Calculated properties

Task: estimate the r2SCAN ΔSCF on r2SCAN+rVV10 geometries result for a surface Ru atom (bonded to 9 Ru, and to C of the adsorbate; 0.1 Å above the adsorbate-free surface's top heavy atom) beside intact adsorbed CO on bare Ru(0001) (coverage 0.99 per nm²).
Answer: Ru 3d5/2 binding energy (referenced to the Fermi level, calibrated to one measured line) 279.91 eV, Ru 3d5/2 core-level shift with respect to the substrate line -0.09 eV, initial-state part of BE(Ru 3d5/2) − BE(substrate Ru 3d5/2) -0.24 eV and final-state relaxation term in BE(Ru 3d5/2) − BE(substrate Ru 3d5/2) 0.15 eV